wurtz-kesterite ZnAg₂SiS₄, +3% (010) biaxial strain by r2SCAN+D3(BJ)-ATM => elastic strain energy 10.88 meV/atom, ⟨σ_∥⟩ (tension positive) 2.823 GPa
cadmium telluride, strained +2.25% in shear between [001] and [110] by PET-MAD-S 1.6+D3(BJ) (machine-learned potential) => elastic strain energy 0.733 meV/atom, shear stress 0.344 GPa
3R-silver indium oxide, uniaxially strained by -2% along [112̄0] by WC => elastic strain energy 2.300 meV/atom, longitudinal stress in uniaxial tension (+) or compression (−) -2.520 GPa
3R-WS2 (space group R3m), -1.2% uniaxial strain along [1-100] by GFN1-xTB (tight binding) (remark: doubtful: it relaxed to a cell whose proportions differ from the given one's by over 8%) => elastic strain energy 1.532 meV/atom, longitudinal stress in uniaxial tension (+) or compression (−) -2.452 GPa
c-boron phosphide, -3% (110) biaxial strain by r²SCAN => elastic strain energy 31.66 meV/atom, ⟨σ_∥⟩ (tension positive) -15.05 GPa
MgTe (space group F-43m), +2.4% uniaxial strain along [001] by PBEsol => elastic strain energy 1.252 meV/atom, longitudinal stress in uniaxial tension (+) or compression (−) 0.523 GPa
Al₂InN₃ (space group #119), -0.5% (001) biaxial strain by r²SCAN => elastic strain energy 0.475 meV/atom, ⟨σ_∥⟩ (tension positive) -1.175 GPa
Al₃Ga₂InAs₆ (space group #156), +1.5% (0001) biaxial strain by PBEsol => elastic strain energy 4.904 meV/atom, ⟨σ_∥⟩ (tension positive) 2.166 GPa
AlGa₄PAs₄ (space group #160), under biaxial strain of -2.25% in the (0001) plane, other dimensions fixed by GFN1-xTB (tight binding) => elastic strain energy 11.34 meV/atom, ⟨σ_∥⟩ (tension positive) -3.713 GPa
AgCuZnGeTe4 (space group I-4), +0.75% biaxial strain in the (001) plane by HSE06 => elastic strain energy 0.563 meV/atom, ⟨σ_∥⟩ (tension positive) 0.418 GPa
Mg2C3 (space group C2/m), +3.6% uniaxial strain along [001], other dimensions held by PBEsol => elastic strain energy 6.916 meV/atom, longitudinal stress in uniaxial tension (+) or compression (−) 5.689 GPa
Ga₂InAsSb₂ (space group #156), under biaxial strain of -4.5% in the (101̄0) plane, other dimensions fixed by MACE-MPA-0 (machine-learned potential) => elastic strain energy 46.70 meV/atom, ⟨σ_∥⟩ (tension positive) -6.060 GPa
hafnium lead carbide MAX phase, under biaxial strain of +1.5% in the (0001) plane, other dimensions fixed by PET-MAD-S 1.6 (machine-learned potential) => elastic strain energy 6.988 meV/atom, ⟨σ_∥⟩ (tension positive) 4.035 GPa
Zn₂Be₂TeSe₃ (space group #6), -2% (100) biaxial strain by r2SCAN+SOC => elastic strain energy 8.143 meV/atom, ⟨σ_∥⟩ (tension positive) -3.168 GPa
spinel magnesium orthogermanate, uniaxially strained by +2.4% along [001] by rigid-ion Morse (force field) => elastic strain energy 3.105 meV/atom, longitudinal stress in uniaxial tension (+) or compression (−) 3.967 GPa
In₅P₂As₂Sb (space group #8), uniaxially strained by +1.6% along [100] by r2SCAN+D3(BJ)-ATM => elastic strain energy 2.076 meV/atom, longitudinal stress in uniaxial tension (+) or compression (−) 1.474 GPa
GeSi₃ (space group #63), -0.75% (001) biaxial strain by LDA => elastic strain energy 1.473 meV/atom, ⟨σ_∥⟩ (tension positive) -1.542 GPa
MoHfSi₂C₄ (space group #156), -1% (0001) biaxial strain by HSE06 => elastic strain energy 3.375 meV/atom, ⟨σ_∥⟩ (tension positive) -4.437 GPa
Al₂In₃P₂Sb₃ (space group #160), +3% (0001) biaxial strain by LDA => elastic strain energy 18.00 meV/atom, ⟨σ_∥⟩ (tension positive) 3.292 GPa
GaBiF₆ (space group #148), under biaxial strain of +1% in the (112̄0) plane, other dimensions fixed by PBEsol => elastic strain energy 0.537 meV/atom, ⟨σ_∥⟩ (tension positive) 0.558 GPa
SnPb₂MgS₄ (space group #10), +2.4% [100] uniaxial strain, lateral dimensions fixed by LDA => elastic strain energy 4.085 meV/atom, longitudinal stress in uniaxial tension (+) or compression (−) 2.346 GPa
WSSe (space group R3m), +1% biaxial strain in the (0001) plane by SevenNet-0+D3(BJ) (machine-learned potential) => elastic strain energy 2.821 meV/atom, ⟨σ_∥⟩ (tension positive) 2.401 GPa
GaLiSSe (space group #24), under biaxial strain of -3% in the (010) plane, other dimensions fixed by PBEsol => elastic strain energy 12.05 meV/atom, ⟨σ_∥⟩ (tension positive) -3.223 GPa
HgZnBe₂S₄ (space group #111), +0.5% (001) biaxial strain by r²SCAN => elastic strain energy 0.301 meV/atom, ⟨σ_∥⟩ (tension positive) 0.524 GPa